Computed values

gas-phase loss of an Cl atom from ScCl3(py), giving ScCl2(py), py: pyridine by PBE0-D3(BJ)//ωB97X-D3(BJ) (remark: not checked against measurements) => bond dissociation energy at 0 K 5.20 eV
ScF3(100) (6-fold coordinated site), reaction Sc* + 3 F* + 2 CH3OH(g) → Sc vacancy + ScF(OCH3)2(g) + 2 HF(g) at a top Sc atom (originally bonded to 6 F), periodic surface cell, 1.62 nm² in area by HSE06-D3(BJ)//r2SCAN+rVV10 (remark: r2SCAN+rVV10 missed its lab check on which materials etch; includes a rearrangement of the surface; the vacancy's form may be peculiar to r2SCAN+rVV10) => overall reaction energy per atom removed 6.04 eV
decomposition of Si2H6* to SiH3SiH2* + H* over silicon-terminated NbSi2(10-12) with preadsorbed iodine (5.2 atoms/nm²), slab area 1.53 × 10⁻¹⁴ cm² per cell by RPBE//rev-vdW-DF2 (remark: the layer rearranges into a higher form than its reference, and a lower one may exist; any barrier to entering the layer is left out; no saddle, as the path falls straight to the products) => energy of the proposed path's top relative to the gas-phase reactant 0.49 eV
ZrO2/SiO2/(001) Si heterostructure, O atom (bonded to 2 Si at 1.64 to 1.67 Å with an angle of 141°; 3.4 Å from the defect's centre; 1.0 Å into the amorphous SiO2 from the Si/SiO2 interface at the channel's upper face) at a Si dangling bond (backed by three Si) (charge 0; spin moment 1 μB; 0.6 Å into the Si from the Si/SiO2 interface at the channel's upper face) in a stack by r2SCAN ΔSCF on HSE06 geometries (remark: atoms' shifts narrowly missed their lab check; one small model of the interface; the mean of any spin-split line) => core-level O 1s binding-energy shift (relative to the mean line inside the amorphous SiO2 on the channel's upper face without the defect) -0.67 eV
hexagonal niobium boride NbB2 [P6/mmm, no. 191], vacancy-mediated migration of Ca, replacing niobium, with a niobium-site vacancy as its partner by r2SCAN meta-GGA => Bader charge of Ca (at the transition state) 1.18 e, magnetic moment of Ca (at the transition state) 0 μB, relaxation volume (at the transition state) 7.5 Å³, shortest Ca-B distance (at the transition state) 2.46 Å, shortest Ca-Nb distance (at the transition state) 3.08 Å
an extra He atom in amorphous Ti42Si8N50, in one cell, at the most stable site, with nearby atoms N 2.40, N 2.48, N 2.53, N 2.60, N 2.65, Ti 2.66, Ti 2.89, Ti 3.03, Ti 3.18, Ti 3.19, Ti 3.20, Ti 3.26 Å away by r2SCAN meta-GGA (remark: a learned potential made the glass) => vibrational frequency of He in the fixed host (lowest of three modes) 190 cm⁻¹, vibrational frequency of He in the fixed host (middle of three modes) 322 cm⁻¹, vibrational frequency of He in the fixed host (highest of three modes) 459 cm⁻¹
alpha-cristobalite SiO2 (101) surface carrying 4.9 × 10¹⁴ single silanols/cm², band of the skeletal bend at C bonded to O and Ru (mixed with the skeletal bend at Ru bonded to seven C and O; the 3rd highest in wavenumber of 3 such; one mode per cell) at the reacting site after the step O-H* + RuCpEt(CO)2 → O-Ru(C5H5)(CO)2* + C2H6, computational cell 1.6 nm² in area by r2SCAN+rVV10 (remark: not checked against measurements; the product may have lower forms) => infrared intensity (per cell, field normal to the surface) 7.7 km/mol
Cl-covered In0.5Ga0.5As(110) at a coverage of 12.3 Cl atoms/nm², starting from the clean surface, reaction Cl(g) → Cl(surface), periodic surface cell, 1.46 nm² in area by r2SCAN+rVV10 (remark: this method missed its lab check on metals; a rebuilt layer, which a real surface needn't reach; the alloy is an ordered stand-in) => mean reaction energy (from zero up to this coverage) -2.98 eV
Ga2O3 in the amorphous state, O atom (bonded to 3 Ga; 3.96 Å from the defect) at interstitial H (charge -1; as H on metal; nearest metals Ga at 1.6 Å, Ga at 2.5 Å, Ga at 3.0 Å, Ga at 3.2 Å and Ga at 3.3 Å) by r2SCAN meta-GGA (remark: such values missed their lab check; a learned potential made the glass; usually not the lowest form at this charge; includes a lasting rearrangement of the glass) => quadrupole coupling C_Q of ¹⁷O 4.70 MHz, field-gradient asymmetry η 0.47
amorphous Ga-Zn-O with Ga:Zn = 1:1, O atom (bonded to 3 Ga and 1 Zn; 3.30 Å from the defect) at interstitial H (charge -1; as a hydroxyl; nearest metals Ga at 2.4 Å, Zn at 2.5 Å, Zn at 2.5 Å, Ga at 2.8 Å and Ga at 3.0 Å) by r2SCAN meta-GGA (remark: such values missed their lab check; a learned potential made the glass; metals trap two of the electrons; the sign means little, as η is near 1) => quadrupole coupling C_Q of ¹⁷O 2.31 MHz, field-gradient asymmetry η 0.97
cubic dysprosium oxide Dy2O3 [Ia-3, no. 206], Au interstitial defect by DD-RSH-CAM (remark: a lower state may be missing; spin-orbit coupling matters here, and is left out; the carriers may be the host's own; less sure for a partly filled d or f shell; the host's gap may be too wide; this method missed its lab check) => transition level above valence band (+1/-1) 4.34 eV, transition level below conduction band (+1/-1) 2.38 eV
gas-phase dissociation ScCp2(SH)⁺ → ScCp2⁺ + SH by ωB97M-V//ωB97X-D3(BJ) (remark: not checked against measurements) => dissociation energy at 0 K 1.08 eV
amorphous In-Ga-O with In:Ga = 2:1, Ga atom (bonded to 5 O; 2.93 Å from the defect) at interstitial H (charge -1; as H on metal; nearest metals In at 1.8 Å, Ga at 2.5 Å, Ga at 2.8 Å, Ga at 2.9 Å and Ga at 3.0 Å) by LAK on r2SCAN geometries (remark: such values missed their lab check; a learned potential made the glass; usually not the lowest form at this charge; includes a lasting rearrangement of the glass) => quadrupole coupling C_Q of ⁷¹Ga 24.2 MHz
amorphous In-Ga-O with In:Ga = 1:1, O atom (bonded to 3 Ga; 3.81 Å from the defect) at an O vacancy (charge +2; the missing O was bonded to 1 In and 2 Ga; nearest metals In at 2.2 Å, Ga at 2.4 Å, Ga at 2.8 Å, In at 2.9 Å and In at 3.4 Å) by r2SCAN meta-GGA (remark: not checked against measurements; a learned potential made the glass; includes a lasting rearrangement of the glass; without the cell's charged background, about 0.2 eV higher per unit of positive charge; with the core hole its sign may differ) => initial-state O 1s binding-energy shift (relative to its element's mean in the defect-free film) -0.17 eV, initial-state O 1s binding-energy shift (relative to the same atom without the defect) 0.01 eV
zinc-blende GaAs [F-43m], Cr on Ga's site, charge -1, spin 2, about Cs symmetry, nucleus: Ga with 4 As at 2.44 to 2.47 Å, 3.99 Å from the atom with the most spin, mean of 4 alike by PBEsol on HSE06 geometries => net spin on the atom (in its Voronoi cell) 0.015 electrons
amorphous In-Ga-Zn oxide (In:Ga:Zn = 4:1:1), Zn atom (neighbours O at 1.87, 2.00, 2.04 and 2.15 Å; nearest metal In at 3.11 Å; 2.43 Å from the defect) at interstitial H (charge +1; as a hydroxyl; nearest metals Zn at 2.4 Å, Zn at 2.5 Å, In at 2.6 Å, Ga at 2.6 Å and Ga at 2.8 Å) by r2SCAN meta-GGA (remark: such values missed their lab check; a learned potential made the glass) => quadrupole coupling C_Q of ⁶⁷Zn -28.6 MHz, field-gradient asymmetry η 0.37
pristine Ge(100) in the p(2×2) asymmetric-dimer structure, band of the antisymmetric deformation of CH3 bonded to N (mixed with the umbrella of CH3 bonded to N; 16 modes per cell) at the reacting site after the step Hf(NMe2)4 → Hf(NMe2)3* + NMe2*, computational cell 1.3 nm² in area by DFT (PBEsol) (remark: another conformer than in r2SCAN+rVV10; the product may have lower forms) => harmonic wavenumber (intensity-weighted mean) 1394 cm-1
bimolecular gas-phase abstraction step CF3 + Al(C2H5)3 → CHF3 + Al(C2H4)(C2H5)2 by ωB97X-D3(BJ) => C-H distance (reacting bond in the first reactant) 1.10 Å, C-H Mayer bond order (reacting bond in the first reactant) 0.96, Hirshfeld charge on the Al in the first reactant 0.57 e, Hirshfeld charge on the C at the reaction site in the first reactant -0.12 e
hexagonal titanium silicide Ti5Si3 [P6_3/mcm, no. 193], vacancy-mediated migration of K, replacing titanium, with a titanium-site vacancy as its partner by r2SCAN meta-GGA => magnetic moment of K (in the lowest state) 0.05 μB, relaxation volume (in the lowest state) 12.9 Å³, shortest K-Ti distance (in the lowest state) 2.68 Å, shortest K-Si distance (in the lowest state) 2.71 Å
amorphous Ga-Zn-O with Ga:Zn = 1:2, O atom (neighbours Ga at 1.83 Å (which has 5 O), Zn at 1.92 Å (4 O), Zn at 1.93 Å (3 O); 2.93 Å from the defect) at an O vacancy (charge 0; the missing O was bonded to 1 Ga and 3 Zn; nearest metals Zn at 1.4 Å, Zn at 1.8 Å, Zn at 1.8 Å, Ga at 3.2 Å and Zn at 3.2 Å) by LAK ΔSCF on r2SCAN geometries (remark: not checked against measurements; a learned potential made the glass; includes a lasting rearrangement of the glass) => core-level O 1s binding-energy shift (relative to its element's mean in the defect-free film) 0.01 eV
clean m-HfO2(001), etch step PF3(g) → F (on 2 Hf) + PF2 (on 1 Hf and 1 O), with the surface's Hf-O parted (PF3 breaking its P-F bond), periodic surface cell, 1.06 nm² in area by transition-state theory on RPBE//r2SCAN+rVV10 (remark: not checked against measurements; the surface is metastable, as it has a lower form) => log10 of the rate of crossing the barrier in s⁻¹ (from the gas at 1 Torr, per free site, 600 °C) -1.2
the transition state of the gas-phase protolysis Ga(CH3)3 + (CH3)2NNH2 → Ga(CH3N(CH3)NH)(CH3)2 + CH4, singlet path by ωB97X-D3(BJ) => H-C distance (forming bond) 1.42 Å, H-C Mayer bond order (forming bond) 0.49
clean Mo(110) surface, C atom (bonded to H, 2 C and Ru, and to Mo of the surface; C-C 1.44 to 1.49 Å, C-Ru 2.18 Å, C-surface Mo 2.46 Å) of intact adsorbed (benzene)(1,3-cyclohexadiene)ruthenium, surface concentration Γ = 0.89 nm⁻² by r2SCAN on r2SCAN+rVV10 geometries (remark: partly dissociated, with a bond stretched by over 18%) => Bader charge of C (ground state) -0.32 e, Bader charge of C (with the core hole, counting its charge) -1.22 e, adsorbate's gain of Bader electrons with the core hole (which overstates the charge transfer) 0.82
intact Si-O bond near the interface of HfO2/SiO2 on Si(110), 1.0 Å into the amorphous SiO2 from interface 1, the upper (110) face of Si against SiO2, total charge 0, reaction: among the atoms of Si-O + H2O, a step that breaks O-H and forms O-H, O-Hf and Si-O by r2SCAN meta-GGA (remark: one path at one site in one model; a more direct path may be much lower; may include a change elsewhere in the stack; not checked against measurements) => forward barrier 0.70 eV, reverse barrier 0.36 eV